Calculated properties

Formula & Symmetry & Method & % change in a per 1% change in cell volume & Relative change in cell parameter c (%) for a relative volume change of 1% \\
\hline
tetragonal Ca$_5$Ga$_3$ & I4/mcm & r²SCAN & 0.30 & 0.40 \\